Task: estimate the vdW-DF-cx result for tetragonal BaO2 (I4/mmm) (-2% biaxial strain in the (110) plane).
Answer: computed VBM–CBM gap 2.25 eV